We ran RPBE on rescaled r²SCAN geometries on (111) cleavage with Mn replacing Ir atoms at the fracture plane in cubic Ir (space group #225) (Mn areal density 3.91 nm⁻², i.e. 1 per 4 in-plane primitive cells, uncharged cell, interlayer spacing 2.22 Å at the cut) (remark: the same calculation in r2SCAN missed its lab check) and found that its change in relaxed cleavage energy per manganese atom (energy of segregation from the crystal to the cleaved surface, negative means embrittlement) is 0.04 eV and its relative change in relaxed cleavage energy compared with the pristine crystal is 0.6 %.
We ran RPBE on rescaled r²SCAN geometries on (111) cleavage with Mn replacing Cu atoms at the fracture plane in cubic Cu (space group #225) (Mn areal density 6.03 nm⁻², i.e. 1 per 3 in-plane primitive cells, uncharged cell, interlayer spacing 2.06 Å at the cut) (remark: the same calculation in r2SCAN missed its lab check) and found that its change in relaxed cleavage energy per manganese atom (energy of segregation from the crystal to the cleaved surface, negative means embrittlement) is 0.09 eV and its relative change in relaxed cleavage energy compared with the pristine crystal is 3.6 %.